First-principles data

An N atom (bonded to 2 H and N, and to Si of the surface) of intact adsorbed N2H4 on F-terminated Si(100)-(2×1) (one F per dimer atom) (0.85 nm⁻² coverage) was studied in r2SCAN on r2SCAN+rVV10 geometries, where its initial-state Bader charge of N (no core hole) equals -0.91 e, its Bader charge on core-ionised N, counting the hole's positive charge equals -1.03 e and its Bader electrons gained by the adsorbate upon core-hole creation (overestimates the charge transfer) equals 0.24.

Within r2SCAN on r2SCAN+rVV10 geometries, an N atom (bonded to 2 C, and to Si of the surface) of intact adsorbed pyridine on amorphous Si3N4 with 4.3 NH2 and 4.3 NH per nm² (coverage 0.86 per nm²) (remark: one small patch, and a learned potential made the glass; the surface is metastable, as it has a lower form; less sure, as electrons probably drifted into a level that the hole pulls down) is found to have a Bader charge on core-ionised N, counting the hole's positive charge of -1.23 e and a Bader electrons gained by the adsorbate upon core-hole creation (overestimates the charge transfer) of 0.18.

Within r²SCAN, Ge on Al's site next to a vacancy of N in wurtzite AlN (P63mc) (charge +2) is found to have an average net Bader charge of 3 nitrogen atoms at a distance of 2.4 Å from the defect centre of -2.14 e, an average net Bader charge of 2 aluminum atoms at a distance of 2.5 Å from the defect centre of 2.29 e, a net atomic charge from Bader analysis for one Al atom 2.7 Å from the center of the defect of 2.35 e, a net atomic charge from Bader analysis for one Al atom 2.9 Å from the center of the defect of 2.42 e, a net atomic charge from Bader analysis for one N atom 3.0 Å from the center of the defect of -2.41 e and an average net Bader charge of 3 nitrogen atoms at a distance of 3.2 Å from the defect centre of -2.41 e.

Within r²SCAN, a N interstitial in 4H-SiC (P6_3mc, hexagonal) (4H polytype, charge -1, atom: N with 1 C at 1.43 Å and 2 Si at 1.63 to 1.91 Å, part of the defect) is found to have a ground-state partial charge on nitrogen from Bader analysis of -1.91 e.